Compound & Symmetry & Case & Method & max. displacement of host atoms [Å] \\
\hline
La2OS2 & Ibam & neutral La interstitial, 30-atom cell & DFT (r2SCAN) & 0.786 \\
Cu2HfSSe2 & P-1 & neutral Xe interstitial, 24-atom cell & hybrid DFT (HSE06) & 1.186 \\
tetragonal Au1 Pd2 & I4/mmm, no. 139 & neutral boron interstitial, 27 atoms per supercell & DFT (r2SCAN) & 0.114 \\
rhombohedral Cl6 In2 Rb1 Y1 & R3, no. 146 & neutral hydrogen interstitial, 30 atoms per supercell & DFT (PBEsol) & 1.238 \\
trigonal Br2 I4 Sn3 & P-3m1, no. 164 & neutral lithium interstitial, 36 atoms per supercell & r²SCAN+rVV10 & 0.231 \\
In3Se2 & R-3m & neutral Ar interstitial, 35-atom cell & DFT (r2SCAN) & 2.750 \\
tetragonal La1 Si4 Sr1 & I-4m2, no. 119 & neutral strontium self-interstitial, 30 atoms per supercell & DFT (r2SCAN) & 0.550 \\
triclinic Al2 As5 Ga4 P1 & P1, no. 1 & neutral hydrogen interstitial, 24 atoms per supercell & DFT (r2SCAN) & 0.498 \\
tetragonal Au4 Ba2 Ga1 Zn3 & P-4m2, no. 115 & neutral hydrogen interstitial, 30 atoms per supercell & DFT (r2SCAN) & 0.200 \\
orthorhombic Au1 Ca3 Pd2 & Cmmm, no. 65 & neutral carbon interstitial, 24 atoms per supercell & DFT (r2SCAN) & 0.203 \\
tetragonal Ca1 F1 Se2 Y1 & P4/nmm, no. 129 & neutral missing selenium atom (next to 1 Y), 30 atoms per supercell & DFT (r2SCAN) & 0.598 \\
trigonal Al1 Cu1 Mg3 Pd1 Y3 & P3, no. 143 & neutral oxygen interstitial, 27 atoms per supercell & DFT (r2SCAN) & 0.265 \\
PtNi5Al6 & Pmmm & neutral O interstitial, 24-atom cell & DFT (r2SCAN) & 0.345 \\
tetragonal Ag1 Ba2 Sn4 Zn3 & P-4m2, no. 115 & neutral barium self-interstitial, 30 atoms per supercell & DFT (r2SCAN) & 2.567 \\
trigonal F6 Li1 Ru1 & P312, no. 149 & neutral helium interstitial, 24 atoms per supercell & DFT (r2SCAN) & 0.068 \\
LiYMo3O8 & P3m1 & neutral O vacancy (next to 1 Li), 26-atom cell & hybrid DFT (HSE06) & 0.459 \\